DFT results

When the point defect Ti_{V} in VMgO₃ [Cmcm] (1 in 6) is calculated with DFT-LDA (remark: doubtful: it includes the strain energy of another functional's geometry), the substitution energy is -2.11 eV. When Cd substituting for Hg in CuHg2GaSe4 [I-42m] (1 in 8) is calculated with HSE (remark: doubtful: it includes the strain energy of another functional's geometry), the substitution energy is -0.91 eV. When the point defect Nb_{Pb} in α-lead(II) oxide (1 in 16) is calculated with rev-vdW-DF2 (remark: doubtful), the substitution energy is -0.73 eV. We ran HSE on the point defect Sn_{Sb} (site 2 of 2) in ScY₅Sb₆ [C2/m] (1 in 18) and found that its substitution energy is 1.63 eV. We ran HSE on the point defect Ca_{Na} in sodium yttrium pyrophosphate [P2₁] (1 in 4) and found that its substitution energy is 1.45 eV. When the point defect S_{O} (site 2 of 8) in VTi₂HfO₈ [Cm] (1 in 32) is calculated with r2SCAN+D3(BJ)-ATM (remark: doubtful: it includes the strain energy of another functional's geometry), the substitution energy is 4.23 eV. We ran r²SCAN on the point defect Cu_{Pt} in ZnPt₂RhO₆ [Cmmm] (1 in 6) and found that its substitution energy is 0.24 eV. When the point defect P_{S} in zirconium monosulfide [P4/nmm] (1 in 16) is calculated with HSE, the substitution energy is 0.30 eV. We ran r2SCAN+SOC on the point defect In_{Sn} (site 1 of 4) in Sn₄Ag₁₁Ni [Pmm2] (1 in 8) (remark: doubtful: it includes the strain energy of another functional's geometry) and found that its substitution energy is -0.34 eV. When the point defect Pt_{Ni} in double perovskite WNiCa₂O₆ (1 in 4) is calculated with DFT-LDA (remark: doubtful: it includes the strain energy of another functional's geometry), the substitution energy is 2.57 eV. When the point defect Ge_{As} (next to 1 Al and 3 Ga) in Al₅GaAs₃Sb₃ [P3m1] (1 in 12) is calculated with SG4, the substitution energy is 0.95 eV. We ran GAM on the point defect Au_{Zn} in Zn₂Ag₅Ca₂ [P4/mmm] (1 in 8) (remark: doubtful: it includes the strain energy of another functional's geometry) and found that its substitution energy is -0.56 eV. When the point defect Co_{Cu} in orthorhombic copper germanate (1 in 6) is calculated with r2SCAN+rVV10 (remark: not the ground state; doubtful), the substitution energy is -0.53 eV. We ran PET-MAD-S 1.6 (machine-learned potential) on the point defect Sn_{Al} in Al₂Ga₂Rh₃ [R-3m] (1 in 8) and found that its substitution energy is 1.35 eV. When the point defect O_{S} (site 1 of 2) in Cu₂MgSiS₃Se [Cm] (1 in 15) is calculated with r²SCAN, the substitution energy is -1.80 eV. We ran HSE on the point defect La_{Sr} (next to 12 Al and 4 Sr) in ordered Sr₀.₇₅Ca₀.₂₅Al₂ [P3m1] (1 in 9) (remark: doubtful: it includes the strain energy of another functional's geometry) and found that its substitution energy is -0.90 eV. We ran r²SCAN on the point defect Si_{Ge} in CuGdGe [P6₃/mmc] (1 in 8) (remark: doubtful: it includes the strain energy of another functional's geometry) and found that its substitution energy is 0.12 eV. When the point defect In_{Al} in AlZn₃Pd₄Sr₂ [P-4m2] (1 in 4) is calculated with HSE (remark: doubtful: it includes the strain energy of another functional's geometry), the substitution energy is 0.22 eV. When Ge substituting for Al (site 2 of 2) in Ga2Al3P5 [C2] (1 in 9) is calculated with r²SCAN, the substitution energy is 2.46 eV. We ran vdW-DF2 on the point defect In_{Si} (9-fold site) in Rh₃ScSi₇ [R-3c] (1 in 28) (remark: doubtful: it includes the strain energy of another functional's geometry) and found that its substitution energy is 0.80 eV. When the point defect In_{Sc} in SnScTe [P4/nmm] (1 in 8) is calculated with HSE, the substitution energy is 3.25 eV. When the point defect Hf_{Ti} in Au₂Ti [I4/mmm] (1 in 9) is calculated with BLYP (remark: doubtful: it includes the strain energy of another functional's geometry), the substitution energy is -0.46 eV. We ran PET-OMat-S (machine-learned potential) on the point defect C_{N} in PtLa₂N₂ [I4/mmm] (1 in 10) and found that its substitution energy is 2.77 eV. When the point defect Bi_{Te} in ZnAg₂GeTe₄ [I-4] (1 in 16) is calculated with rMS-RPBEl (remark: doubtful: it includes the strain energy of another functional's geometry), the substitution energy is 1.18 eV. We ran DFT-LDA on As substituting for N in CsBiN [C2/m] (1 in 8) (remark: doubtful: it includes the strain energy of another functional's geometry) and found that its substitution energy is 1.42 eV. We ran GGA-PBEsol on the point defect Sb_{Co} in HfCo₂Si₂ [I4/mmm] (1 in 10) and found that its substitution energy is 4.36 eV. We ran DFT-LDA on the point defect Mg_{Na} in NaO₄I [C2/c] (1 in 4) (remark: doubtful: it includes the strain energy of another functional's geometry) and found that its substitution energy is -2.06 eV. When the point defect Ag_{Nb} (site 1 of 2) in RhNb [Pmma] (1 in 12) is calculated with r2SCAN+rVV10 (remark: doubtful: it includes the strain energy of another functional's geometry), the substitution energy is 1.15 eV. We ran HSE on the point defect In_{Zn} in chalcopyrite zinc silicon nitride (1 in 8) (remark: doubtful: it includes the strain energy of another functional's geometry) and found that its substitution energy is 3.40 eV. When the point defect Br_{Cl} in RhLiCs₂Cl₆ [P-3m1] (1 in 18) is calculated with r2SCAN+D3(BJ), the substitution energy is 0.35 eV. When Bi substituting for Sn (3-fold site) in Sn2Ge4SeTe5 [P3m1] (1 in 6) is calculated with PET-OMAD-S (machine-learned potential), the substitution energy is 0.35 eV. We ran optB88-vdW on the point defect Zn_{Ga} (site 1 of 3) in Al₅Ga₃N₇As [Cm] (1 in 6) (remark: doubtful: it includes the strain energy of another functional's geometry) and found that its substitution energy is -0.13 eV.